DFT (r2SCAN) run on Cs2KScF6 (space group Fm-3m), (1 1 0)-oriented surface finished: surface energy = 0.36 J/m²
r2SCAN+rVV10 run on TbInSb2 (space group P3m1) finished: volume = 32.0 Å³ per atom
r2SCAN+U run on Sc2Ti3IrO12 (space group P2) finished: bulk modulus = 193 GPa
r2SCAN+rVV10 run on SbBSeS3 (space group P-1) finished: volume = 24.0 Å³ per atom
r2SCAN+U+rVV10 run on ordered MnSn0.5Si0.5O3 (space group I-42d) finished: energy of formation = -2.30 eV per atom
DFT (r2SCAN) run on InTi3N3 (space group P4/mmm) finished: volume = 13.0 Å³ per atom
DFT (r2SCAN) run on ordered Mg0.6Zn0.4O (space group C2/m) finished: volume = 10.6 Å³ per atom
r2SCAN+rVV10 run on MgAuInS2 (space group P2_1/m) finished: energy of formation = -0.79 eV per atom